Calculated properties

According to r2SCAN, orthorhombic rubidium hypophosphite (RbH2PO2) [No. 62] has a rms displacement at 298 K (Rb, a) of 0.180 Å, a rms displacement at 298 K (Rb, b) of 0.162 Å, a rms displacement at 298 K (Rb, c) of 0.191 Å, a rms displacement at 298 K (H, a) of 0.347 Å, a rms displacement at 298 K (H, b) of 0.294 Å and a rms displacement at 298 K (H, c) of 0.301 Å.
According to r²SCAN+U, tetragonal NiRhTeO6 [No. 102] has a rms displacement at 298 K (Ni, c) of 0.053 Å, a rms displacement at 298 K (Ni, perpendicular to c) of 0.062 Å, a rms displacement at 298 K (Rh, c) of 0.045 Å, a rms displacement at 298 K (Rh, perpendicular to c) of 0.049 Å, a rms displacement at 298 K (Te, c) of 0.046 Å and a rms displacement at 298 K (Te, perpendicular to c) of 0.050 Å.
At the r²SCAN+rVV10 and r²SCAN level, rhombohedral HfP2Se6 [No. 146] (remark: signs depend on the cell's orientation) shows a piezoelectric stress coefficient (e11) of 0.01 C/m², a piezoelectric stress coefficient (e14) of -0.01 C/m², a piezoelectric stress coefficient (e15) of 0.01 C/m², a piezoelectric stress coefficient (e22) of 0.08 C/m², a piezoelectric stress coefficient (e31) of 0.01 C/m² and a piezoelectric stress coefficient (e33) of -0.02 C/m².
At the r²SCAN+SOC level, electron transport in α-gallium orthophosphate [No. 152] shows a Seebeck coefficient at 900 K (doping 1e+18 per cm³) of -548 μV/K, a Seebeck coefficient at 900 K (doping 1e+19 per cm³) of -351 μV/K and a Seebeck coefficient at 900 K (doping 1e+20 per cm³) of -166 μV/K.
At the r²SCAN+U+rVV10 level, hexagonal RbVBr3 [No. 185] (at 300 K) shows a median speed (heat carriers along the best direction) of 1.2 km/s and a median lifetime (heat carriers along the best direction) of 1.5 ps.
At the HSE06+SOC level, electron transport in orthorhombic Ca3GeO [No. 62] shows a Seebeck coefficient at 300 K (doping 1e+18 per cm³) of -369 μV/K, a Seebeck coefficient at 300 K (doping 1e+19 per cm³) of -184 μV/K and a Seebeck coefficient at 300 K (doping 1e+20 per cm³) of -61 μV/K.
According to r2SCAN, orthorhombic CoRu [No. 51] has a rms displacement along one axis at 298 K (Co) of 0.064 Å and a rms displacement along one axis at 298 K (Ru) of 0.056 Å.
At the r2SCAN level, monoclinic InAl2CrS6 [No. 15] (at 600 K) shows a lattice thermal conductivity of 2.1 W/(m K), an isotopically pure lattice thermal conductivity of 2.1 W/(m K), a lattice thermal conductivity in 100 nm grains of 1.5 W/(m K), a lattice thermal diffusivity of 1.1 mm²/s, an isochoric heat capacity of 1.98 MJ/(m³ K) and a heat capacity weighted anharmonic linewidth percent of frequency of 3.9.
According to r²SCAN+SOC, hole transport in monoclinic Ca3P3N7 [No. 13] has a Seebeck coefficient at 600 K (doping 1e+18 per cm³) of 723 μV/K, a Seebeck coefficient at 600 K (doping 1e+19 per cm³) of 525 μV/K, a Seebeck coefficient at 600 K (doping 1e+20 per cm³) of 327 μV/K and a Seebeck coefficient at 600 K (doping 1e+21 per cm³) of 134 μV/K.
According to HSE06+SOC, hole transport in monoclinic Sr2(CN2)Cl2 [No. 12] has a Seebeck coefficient at 300 K (doping 1e+18 per cm³) of 733 μV/K, a Seebeck coefficient at 300 K (doping 1e+19 per cm³) of 534 μV/K, a Seebeck coefficient at 300 K (doping 1e+20 per cm³) of 340 μV/K and a Seebeck coefficient at 300 K (doping 1e+21 per cm³) of 171 μV/K.
At the r²SCAN+rVV10 and r²SCAN level, sulvanite-type Cu3NbTe4 shows a largest longitudinal e of 0.11 C/m², a largest longitudinal d of 2.2 pC/N, a largest shear d of 3.9 pC/N, a size of hydrostatic d of 0.0 pC/N, a largest longitudinal g of 25.8 mV m/N and a largest thickness coupling k2 of 0.2 %.
At the r2SCAN level, LaAg(SO4)2 [P-3m1] (remark: has imaginary modes) shows a most imaginary phonon frequency of -66 cm-1, a highest phonon frequency of 1219 cm-1 and a highest longitudinal phonon frequency at gamma of 1214 cm-1.
According to r²SCAN+rVV10, Mn3PtS8 [R-3m] (remark: without LO-TO splitting) has a highest zone-center phonon frequency of 379 cm-1.
At the HSE06 level, cubic CrAsTe [No. 198] shows an electronic permittivity of 15.7, a refractive index of 3.97, a birefringence of 0.000, a reflectance below the gap of 0.357 and an electronic polarisability of 12.9 Å³ per formula unit.
At the r²SCAN+U level, orthorhombic ZnScCrO4 [No. 74] shows a rms displacement at 298 K (Cr, a) of 0.057 Å, a rms displacement at 298 K (Cr, b) of 0.059 Å, a rms displacement at 298 K (Cr, c) of 0.056 Å, a rms displacement at 298 K (O, a) of 0.067 Å, a rms displacement at 298 K (O, b) of 0.069 Å and a rms displacement at 298 K (O, c) of 0.068 Å.
At the r²SCAN+U level, trigonal La3Al2MoO9 [No. 164] (remark: has imaginary modes; without LO-TO splitting) shows a highest zone-center phonon frequency of 829 cm-1.